Computed values

compound  symmetry  system  functional  remark  result
C5H7O2(1−) (solvent: water)  -  singlet; ligand, in any protonation state: acetylacetonate  B3LYP-D4/C-PCM with 12 explicit outer waters  -  average hydrogen-bond number ⟨N_HB⟩ (donor: solute, acceptor: outer waters) 0.0; average number of H-bonds accepted from outer-shell waters 5.3
monoclinic HfO2  P2_1/c  S(O), charge +3, spin 1/2, on the O site with 3 Hf at a mean 2.08 Å, about C1 symmetry, nucleus: O with 1 S at 1.70 Å and 3 Hf at 2.21 to 2.33 Å, 1.7 Å from the atom with the most spin  HSE06  this charge is never the stable one  ¹⁷O hyperfine coupling (A_xx + A_yy + A_zz)/3 -22.2 MHz; anisotropic part b of the ¹⁷O hyperfine interaction (A∥ = a_iso + 2b) -25.2 MHz; eQV_zz/h at the ¹⁷O nucleus -7.44 MHz; quadrupole asymmetry parameter 0.14; net spin within the atom's Voronoi cell 0.138 electrons; s contribution to the site's PAW-sphere spin magnetisation 0.003 electrons
HfZrO4  Pc  C on O's site next to interstitial H, polar orthorhombic phase, Hf and Zr in alternate (001) planes, charge 0, spin 1/2, on the O site with 2 Hf and 1 Zr at a mean 2.11 Å, about C1 symmetry, nucleus: C with 1 H at 1.10 Å, 2 Hf at 2.15 to 2.29 Å and 1 Zr at 2.30 Å, part of the defect and with the most spin  HSE06  this charge is never the stable one  ¹³C Fermi contact term a 40.1 MHz; b(¹³C) (where A∥ = a + 2b) 62.4 MHz; net spin within the atom's Voronoi cell 0.655 electrons; s contribution to the site's PAW-sphere spin magnetisation 0.018 electrons; integrated p spin density inside the atomic PAW sphere 0.350 electrons
Pd2Zn  Pnma  after r2SCAN structural relaxation, unit cell with b < a < c  r2SCAN  -  a-axis ρ₀λ figure of merit in the constant-mean-free-path approximation 14.1 ×10⁻¹⁶ Ω m²; product of bulk resistivity and electron mean free path for current along b, with constant mean free path 26.3 ×10⁻¹⁶ Ω m²; ρ₀λ product along c (constant mean free path approximation) 15.0 ×10⁻¹⁶ Ω m²; product of bulk resistivity and electron mean free path ρ_0λ (constant λ, conductivity averaged over directions) 17.1 ×10⁻¹⁶ Ω m²
amorphous HfO2 capacitor with TiN(001) electrodes  -  N atom (bonded to 5 Ti at 2.11 to 2.23 Å and 1 Hf at 2.13 Å; in the electrode's outer plane) in a stack  LAK ΔSCF on r2SCAN geometries  atoms' shifts narrowly missed their lab check; one small model of the interface; the stack has a lower, rebuilt form  binding energy of the nitrogen 1s core level from the Fermi energy, calibrated using one experimental line 397.27 eV; N 1s core-level shift relative to the mean binding energy inside the electrode 0.21 eV
H–O bond cleavage in adsorbed OH on Co(0001), leaving H* and O*  -  -  rev-vdW-DF2  not checked against measurements  surface reaction energy ΔE, each adsorbate in its own cell -0.31 eV
the third intermediate in the aqueous cleavage of the Si-O bond of Si(OH)2F-OSiH3 (a cluster model of SiO2) by NH3  -  3 further explicit waters, etchant at 1 mol/L, associative path; at this point: adduct  ωB97M-V/SMD//B3LYP-D4  -  Si–O(leaving group) Wiberg bond index 0.35; intrinsic atomic orbital partial charge on the central silicon atom 1.86 e; IAO charge on the leaving O -0.83 e; Wiberg bond index of the newly formed Si–N bond 0.43
elementary step Al(CH3)2Cl* + * → Al(CH3)2* + Cl* on Cu(111)  -  -  harmonic transition-state theory on RPBE//rev-vdW-DF2  -  base-10 logarithm of the forward reaction rate constant in s⁻¹ at 200 °C 10.8; base-10 logarithm of the forward reaction rate constant in s⁻¹ at 300 °C 11.3; base-10 logarithm of the forward reaction rate constant in s⁻¹ at 400 °C 11.7; log10 of the reverse rate coefficient in s⁻¹ per surface site at 300 °C, for unit coverages of the reacting species 12.1; log10 of the probability of reaction per surface impingement from the gas at 300 °C -6.2